Computed values

ZrBi2SrO6 (No. 146); r2SCAN meta-GGA; V/N 15.8 A^3/atom
Li2O, (311) film, about 14 Å thick, with Ag for the outermost Li; HSEsol; E_vac − E_CBM 3.09 eV
Pt3CoFe2 (No. 123); PBEsol+DMFT; largest long-lived d-shell local moment in the paramagnetic state 2.672 μ_B; instantaneous d-shell moment (maximum over sites) 2.879 μ_B
Co6V2MnGe3 (No. 71); GGA-PBEsol; formation energy referenced to the Fm-3m phases of MnCo2Ge and VCo2Ge -6.251 meV per atom; νH 0.324; isotropic aggregate VP 6.237 km s⁻¹; speed of sound (shear waves, polycrystal) 3.186 km s⁻¹; elastic Debye temperature θD 470.9 K
ordered Sn0.1875Si0.3125Ge0.5 (No. 6), Al-for-Si substitution (site 3 of 5), 1 in 10; HSE06 hybrid DFT; calculated max. energy gap near EF 0.445 eV; calculated highest occupied to lowest unoccupied eigenvalue gap 0.000 eV
TaLa2N3O (No. 71), (100) surface, 5.9 Å film; r2SCAN meta-GGA; surface energy per unit area 1.56 J/m^2
Na2TcI6 (R-3); rVV10; bulk modulus 19 GPa
Ba2SrAu6 (P-31m), neutral O interstitial, 27-atom cell; HSE06 hybrid DFT (remark: doubtful: the average over energy may be far from the value at the Fermi level itself, and can even change the other way); electronic density of states near the Fermi level (within about 0.4 eV) 0.234 states/eV per atom
Sn2Rh2Sr (No. 139), (101) surface, 12.3 Å film; HSE06 hybrid DFT; electron work function 4.16 eV
Ni4PtFeMn4, (110) film, about 9 Å thick (on the ordered crystal's own axes); r2SCAN meta-GGA; magnetization M 2.31 μB/atom
Al2Ni (No. 12); r2SCAN meta-GGA; lattice parameter along the a axis 13.34 Å; b-axis length 2.779 Å; length of lattice vector c 4.460 Å; D_calc 4.707 g/cm^3; average nearest-neighbor distance 2.477 Å; lattice parameter β (conventional cell) 106.0 °
Mg4ZnSn3 (P4/mmm), (110) surface, 6.8 Å film; r2SCAN+D3(BJ)-ATM; electron work function 3.93 eV
GdIr2 (Fd-3m), Lu substituting for Gd, 1 in 8; r2SCAN meta-GGA; substitution energy E_sub -0.09 eV
SnInAu (No. 216), (110) surface, 7.0 Å film; GGA-PBEsol; surface energy per unit area 0.66 J/m^2
AlGe13C2 (No. 8), middle pair; HSE12s; electronic density of states near the Fermi level (within about 0.4 eV) 0.133 states/eV per atom
ordered Sr0.5Ca0.5IrSi (No. 99), neutral Ca vacancy, 24-atom cell, from the pure elements; PET-MAD-S 1.6 (machine-learned potential); E_f 2.00 eV